Calculations on the initial uptake of bis(ethylcyclopentadienyl)ruthenium after the inhibitor benzenethiol (100 Pa; a full layer wherever it stays) on adsorbate-free Cu(111) against model SiOCH (methylated a-SiO2, 2.8 Si-bound CH3 and 1.4 OH per square nanometre) (precursor pressure of 10 Pa) with transition-state theory on optB88-vdW//r2SCAN+rVV10 (no better than guessing on published processes) (remark: r2SCAN+rVV10 missed its lab check on sticking probabilities; first steps on ideal surfaces, not a film's selectivity; one patch of a glass that a learned potential made; the limits are for a further step that takes 1 s or no time; the slab may have a lower form; this approach missed its lab check on selectivity; uptake on Cu(111) is rough; uptake on SiOCH may be too high) yield a lower limit of log10 of the uptake rate on Cu(111) over that on SiOCH (150 °C) of -22.4, a lower limit of log10 of the uptake rate on Cu(111) over that on SiOCH (250 °C) of -15.9, a upper limit of log10 of the uptake rate on Cu(111) over that on SiOCH (150 °C) of -5.7 and a upper limit of log10 of the uptake rate on Cu(111) over that on SiOCH (250 °C) of -5.4.